DFT results

compound & symmetry & system & functional & remark & formation enthalpy [eV/atom] \\
\hline
Al3As2Sb & P3m1, #156 & - & PW91 & doubtful: it includes the strain energy of another functional's geometry & -0.38 \\
Cd3STe2 & I4/mmm, #139 & - & MACE-MPA-0 (machine-learned potential) & - & -0.34 \\
TiHfS4 & P-4m2, #115 & - & revPBE & doubtful: it includes the strain energy of another functional's geometry & -1.03 \\
Zn5SSe3Te & Imm2, #44 & - & PBE & - & -0.66 \\
SrAl2HfO6 & R32 & - & PBEsol & - & -3.06 \\
Ga3In2As5 & R3m, #160 & - & PET-OMat-S+D3(BJ) (machine-learned potential) & - & -0.21 \\
HoCo3Ga2 & P6/mmm & - & PBE & - & -0.37 \\
GaInSb2 & P4/mmm, #123 & - & r2SCAN & - & 0.18 \\
cubic CsPbCl3 & Pm-3m & - & LDA & - & -1.66 \\
SnSSe & P3m1, #156 & P3m1 ordering, 40% unlike pairs & r2SCAN+D3(BJ) & doubtful: it includes the strain energy of another functional's geometry & -0.51 \\
SiGe2P4 & P21/m, #11 & - & LDA & - & 0.20 \\
Ga3AlO6 & R-3, #148 & - & r2SCAN & - & -2.41 \\